According to GGA-PBEsol, a (112̄0)-oriented surface of ordered PbS₀.₆Se₀.₄ [R3̄m] (6.3 Å slab) has a mean distance to the nearest neighbour of 2.780 Å, a distance between the film's outermost nuclei of 4.162 Å and a shortest distance between two atoms of 2.626 Å.